Calculations on the BaPt2GeBi (100) surface [P2_1/m, #11] (d_slab = 19.1 Å) with HISS yield a vacuum work function of 3.69 eV.
Calculations on the Bi3InTe6 (010) surface [Cmc2_1, #36] (d_slab = 7.6 Å) with PBEsol+D3(BJ) yield an IP of 4.96 eV.
With N12, we obtain for neutral antisite I on the Ge sublattice in CsGeBrI2 [P1, #1] (30 atoms per supercell, pure elements as reference) (remark: doubtful: it includes the strain energy of another functional's geometry) an energy of formation of 1.68 eV.
With DFT-HSE06, we obtain for a neutral Ag monovacancy in a sheet of Ag2MoBr6 (supercell of 36 atoms) an average DOS within approximately ±0.4 eV of the Fermi level of 0.382 states/eV per atom, a spin polarisation in the vicinity of the Fermi level of 44.80 %, a total spin moment per cell of 7 μ_B and a maximum atom-resolved spin moment of 1.831 μ_B.
With PET-OMat-S (machine-learned potential), we obtain for the (100) surface of Ni2ZrGe2 [I4/mmm] (7.6 Å film) a surface formation energy of 1.69 J/m^2.
Calculations on the Pt2Pd8Bi (100) surface [C2/m, #12] (d_slab = 20.7 Å) with DFT (LDA) (remark: doubtful: it includes the strain energy of another functional's geometry) yield a surface formation energy of 2.56 J/m^2.
Calculations on a Ga atom occupying a Hg lattice site (site 1 of 3) in BeHg5Te6 [Cm, #8] (substitution level 1/15) with DFT-r2SCAN yield a substitution energy of 0.20 eV.
Calculations on an In atom occupying an Ag lattice site (6-fold site) in BaAg2Bi2 [P-1, #2] (substitution level 1/12) with HISS yield an average DOS within approximately ±0.4 eV of the Fermi level of 0.165 states/eV per atom.
With DFT-HSE06, we obtain for a nanosheet of PbAt2 [P6_3mc, #186] (1-layer slab) a calculated min. direct gap of 3.061 eV and an orientationally averaged effective hole mass (harmonic average) of 0.918 m0.
With MEAM (force field), we obtain for Ni3Cu4 [C2/m, #12] a volume of 11.4 Å3/atom.
Calculations on neutral antisite Mg on the Sb sublattice in BaMg2Sb2 [C2/c, #15] (40 atoms per supercell, pure elements as reference) with DFT-r2SCAN yield an energy of formation of 3.77 eV.
With DFT-PBEsol, we obtain for α-cristobalite germanium(IV) oxide a unit cell dimension a of 4.983 Å and a cell parameter along the c axis of 7.190 Å. Experiment gives it a = 4.99, c = 7.06 Å (α-cristobalite type).
With DFT-HSE06, we obtain for neutral antisite Se on the Ag sublattice in AgSeF5 [Cc, #9] (supercell of 28 atoms) (remark: doubtful) a calculated largest spacing between adjacent energy levels near the Fermi level of 2.804 eV.
With DFT-r2SCAN, we obtain for the (100) surface of FrNa2P [Pmmn] (5.0 Å film) a conduction band minimum below the vacuum level of 1.86 eV.
Calculations on the (110) surface of Sc4FeZn3 [P4/mmm] (4.5 Å film) with PBEsol+DMFT yield a calculated energy band gap of 0.00 eV.
Calculations on In substituting for Si in Zn2SnSiP4 [I-4] (1 in 5) with optB86b-vdW (remark: doubtful: it includes the strain energy of another functional's geometry) yield a substitution energy of 1.04 eV.
Calculations on a Ga atom occupying a Si lattice site in orthorhombic platinum monosilicide [Pnma, #62] (doped with 12.5% gallium) with DFT-PBEsol yield an average DOS within approximately ±0.4 eV of the Fermi level of 0.220 states/eV per atom.
Calculations on a neutral Sc monovacancy (3-fold site) in Sc3P2Bi [P6_3/mmc, #194] (supercell of 36 atoms) with r²SCAN+SOC yield an average DOS within approximately ±0.4 eV of the Fermi level of 0.331 states/eV per atom.
Calculations on the Ta2VW3 (110) surface [P4/mmm, #123] (d_slab = 4.5 Å) with DFT-PBEsol yield a vacuum work function of 4.71 eV.
Calculations on neutral antisite Ru on the Al sublattice (site 2 of 2) in Ba2RuAlO6 [R-3m, #166] (supercell of 40 atoms) with DFT-r2SCAN (remark: not the ground state; doubtful) yield a total spin moment per cell of 11 μ_B and a maximum atom-resolved spin moment of 1.690 μ_B.
With TASK, we obtain for Zr3Ti4N7 [R-3m, #166] an average DOS within approximately ±0.4 eV of the Fermi level of 0.358 states/eV per atom.
Calculations on a Ti atom occupying a Sc lattice site (site 2 of 3) in Sc5Ir6Sn [C2/m, #12] (substitution level 1/10) with DFT-HSE06 yield a substitution energy of 0.46 eV.
With SevenNet-0 (machine-learned potential), we obtain for LaCuRuGe2 [F222, #22] a volume of 18.8 Å3/atom.
With DFT-PBEsol, we obtain for the (10-10) surface of AuAlS2 [R-3m] (10.2 Å film) a conduction band minimum below the vacuum level of 5.67 eV.
With DFT-PBEsol, we obtain for the (101) surface of La3Cu4P4O2 [I4/mmm] (11.8 Å film) a surface formation energy of 1.14 J/m^2.
Calculations on Ta4FeCo [I422, #97] with EAM (force field) yield a single-crystal elastic constant C44 of 52.34 GPa, an isotropic Poisson ratio (VRH) of 0.356, a longitudinal sound speed in the polycrystalline material of 3.882 km s⁻¹, a transverse acoustic velocity vT in polycrystalline form of 1.834 km s⁻¹ and a Debye temperature (elastic) of 245.3 K.
With DFT-PBEsol, we obtain for a slab cut parallel to the (0001) plane of NbRu3 (~9 Å thick, outermost Ru replaced by Cu) a vacuum work function of 4.56 eV.
With PET-OMat-S (machine-learned potential), we obtain for a Pt atom occupying an Al lattice site (6-fold site) in delta-Al3Ni2 [P-3m1, #164] (substitution level 1/18) a substitution energy of 0.95 eV.
Calculations on SbAs2Se6 [C2/c, #15] with DFT-PBEsol yield a volume of 24.1 Å3/atom.
With optB88-vdW, we obtain for a neutral Mg-on-Rh antisite in CaMg8Rh4 [C2/m] (26-atom cell) an average DOS within approximately ±0.4 eV of the Fermi level of 0.468 states/eV per atom.
Calculations on a neutral Ir monovacancy in Mg2IrAl3 [R-3m, #166] (24 atoms per supercell, pure elements as reference) with MS-PBEl (remark: doubtful: it includes the strain energy of another functional's geometry) yield an energy of formation of 2.31 eV.
With DFT-HSE06, we obtain for the (10-10) surface of Ca3ZnAl3Sn2 [P-62m] (18.8 Å film) an average DOS within approximately ±0.2 eV of the Fermi level of 0.336 states/eV per atom.